Simulation summary

Compound  Symmetry  System  Method  Remark  Result
bare NiSi(010), in the setting Pnma, whose b is the shortest axis  -  surface Ni atom (bonded to 5 Si, and to In of the adsorbate; 0.1 Å below the adsorbate-free surface's top heavy atom) beside intact adsorbed InMe3, coverage 0.89 per nm²  r2SCAN ΔSCF on r2SCAN+rVV10 geometries  its lab check passed, but had no case like this; the thin slab distorts; the surface is metastable, as it has a lower form; partly dissociated, with a bond stretched by over 18%; its calibration, in a metal, may not carry over; at best metastable, as a reacted form is lower  BE(Ni 2p3/2) relative to the Fermi edge with single-line experimental calibration 853.17 eV
reaction BH(OH)2⁺(g) → BH(OH)⁺(g) + OH(g)  -  -  ωB97M-V//ωB97X-D3(BJ)  not checked against measurements  energy change on dissociation at 0 K 2.07 eV
Lu7 Te1  Cmcm  r2SCAN structure, axes a < b < c  r2SCAN+SOC + Boltzmann transport with a constant mean free path  the same calculation in r2SCAN missed its lab check; a lower, magnetic state may exist; so anisotropic that a polycrystal's value can lie far from the mean  ordinary low-field Hall coefficient R_H for B ∥ a at 295 K (negative for electrons) -15.8 ×10⁻¹⁰ m³/C; 295 K ordinary Hall coeff. (low field, B along b, − for electrons, + for holes) -1.15 ×10⁻¹⁰ m³/C; low-field ordinary R_H (295 K, H ∥ c) -4.75 ×10⁻¹⁰ m³/C; direction-averaged initial slope dρ_H/dB of the ordinary Hall resistivity at 295 K (negative if electron-like) -7.24 ×10⁻¹⁰ m³/C
reaction Ni(tmeda)Cl* + Al(CH3)3Cl* → Ni(tmeda)(CH3)Cl* + Al(CH3)2Cl* on Al/Ni-terminated NiAl(110)  -  tmeda: tetramethylethylenediamine  harmonic transition-state theory on rev-vdW-DF2  this method missed its lab check on barriers; the barrier may be far too high, as the path may not begin at the reactant's lowest pose; only an estimate, as no saddle converged; further bonds break past the saddle  log10(k_f/s⁻¹) at 200 °C, per site at unit coverages -13.4; log10(k_f/s⁻¹) at 300 °C, per site at unit coverages -8.8; log10(k_f/s⁻¹) at 400 °C, per site at unit coverages -5.5
KNbO3 perovskite  -  (001) film at -3% biaxial strain, space group P4mm, pseudocubic axes a ≤ b  DFT (LDA)  not checked against measurements; the cell is polar, so this may be a frozen ferroelectric's response  ionic polarisation using formal charges 34.6 μC cm⁻²
a-HfO2 with a surface OH coverage of 6.7 per nm²  -  reaction HfCl4 → HfCl3* + Cl* at a full inhibitor layer of HCOOH (bound by HCOOH + OH* → CHO2* + H2O; 6.7 per nm²), less one molecule per cell,, 1.19 nm² cell  r2SCAN+rVV10  not checked against measurements; from a constrained structure, not a true saddle; one patch of a glass that a learned potential made  transition-state energy relative to the separated reactants -0.59 eV; activation barrier from the adsorbed state 0.74 eV; transition-state destabilization by the inhibitor (positive if raised), inhibited minus uninhibited surface at their respective best sites 1.68 eV
the gas-phase reaction InH2(hmds) → InH2 + hmds  -  hmds: bis(trimethylsilyl)amido  ωB97M-V//PBE0-D3(BJ)  not checked against measurements  bond strength as the dissociation enthalpy at T = 298 K 346.0 kJ mol⁻¹; reaction free energy at 298 K and 1 bar 291 kJ mol⁻¹; reaction free energy at 500 K and 1 bar 253 kJ mol⁻¹; reaction free energy at 700 K and 1 bar 217 kJ mol⁻¹
gaseous AlH(SiF2CH3)(CH3)  -  -  ωB97X-D3(BJ)  -  μ_tot 1.86 D